First-principles data

At the DFT (LDA) level, TlGaBi2 (space group P4/mmm) (-1% (001) biaxial strain) shows a computed energy gap of 0.00 eV.